With r²SCAN on HSE06 geometries, we obtain for the Mn_Al defect in AlN (charge 0, spin 2, about C3v symmetry, nucleus: N with 1 Mn at 1.91 Å and 3 Al at 1.91 Å, 1.91 Å from the atom with the most spin) (remark: in a test radical the isotropic part was over 25% off the all-electron value) a ¹⁴N isotropic hyperfine coupling constant of -2.29 MHz and a ¹⁴N dipolar HFCC A_dip (A∥ = A_iso + 2A_dip) of -1.63 MHz.